First-principles data

Calculations on Y3ONTe2 [Pnma, no. 62] with HSE06 hybrid DFT yield a calculated direct gap Eg^dir of 1.81 eV, a calculated band gap in the presence of spin-orbit coupling of 1.72 eV and a calculated min. direct gap (incl. SOC) of 1.74 eV. With r2SCAN meta-GGA, we obtain for La3Ir2Cu3 [Cmcm, no. 63] a Re(ε) at 633 nm of 3.5 and an ε″(633 nm) of 22. With r²SCAN+U shifted to the HSE06 gap, we obtain for Cr2Ti3Sb(PO4)6 [P1, no. 1] a calculated excess of the optical onset over the energy gap of 0.00 eV, a direct absorption onset at α = 10 μm⁻¹ of 4.61 eV, a coefficient of direct absorption for 589 nm light of 0.00 per μm and a photovoltaic efficiency limit of a 0.5 μm film from direct optical transitions of 14.9 %. With r²SCAN+U shifted to the HSE06 gap, we obtain for KNiP3O9 [R3, no. 146] a direct absorption onset at α = 1 μm⁻¹ of 6.23 eV, a calculated excess of the optical onset over the energy gap of 0.02 eV, a direct absorption onset at α = 10 μm⁻¹ of 7.37 eV, a coefficient of direct absorption for 589 nm light of 0.00 per μm and a photovoltaic efficiency limit of a 0.5 μm film from direct optical transitions of 0.0 %.